Computed values

Crystal, Symmetry, Method, Remark, Mixing enthalpy with respect to Pm CoNi3Ge2Si2 and Pm CoPd3Ge2Si2 [meV atom⁻¹]
CoNi2PdGe2Si2, Pm, PBEsol, doubtful: it includes the strain energy of another functional's geometry, 15.06